First-principles data

1. amorphous SiO2 with 4.1 OH per nm², reaction [C2H5O]* + MoO2Cl2 → Cl* + [C2H5O]MoO2Cl at a full inhibitor layer of ethanol (bound by EtOH + OH* → C2H5O* + H2O; 3.4 per nm²), less one molecule per cell,, 1.45 nm² cell, gas at 10 Pa: transition-state theory on rev-vdW-DF2//r²SCAN+rVV10 (remark: not checked against measurements; one patch of a glass that a learned potential made; the slab has a lower form; with estimated vibrations) decadic logarithm of the rate coefficient in s⁻¹ for reaction out of the adsorbed state at 400 °C 3.7